First-principles data

| Formula | Space group | Case | Method | Remark | Mean atomic volume [Å^3/atom] |
|---|---|---|---|---|---|
| CuPtNi2Al2 | Amm2, orthorhombic | -1.6% strain applied along the [001] axis | r²SCAN | - | 12 |
| Cd2Be4Se3Te3 | P3m1, trigonal | +2.4% biaxial strain parallel to (0001) | PBEsol | - | 24 |
| Mo2WPt6Cu3 | Cmmm, orthorhombic | -2% biaxial strain parallel to (001) | EAM (force field) | - | 14 |
| VRuFe2 | P4/mmm | - | revTPSS | doubtful | 12 |
| BeZnGe2N4 | Ama2, orthorhombic | - | r²SCAN | - | 10 |
| YZnGa | Imm2, orthorhombic | - | PET-MAD-S 1.6 (machine-learned potential) | doubtful | 20 |
| Hf2Ti2In | Pmmm | -2% biaxial strain in the (001) plane | r²SCAN | - | 20 |
| CsTlIn2ICl3 | P1, triclinic | P1 site ordering, fraction of unlike pairs = 45% | PET-MAD-S 1.6 (machine-learned potential) | - | 37 |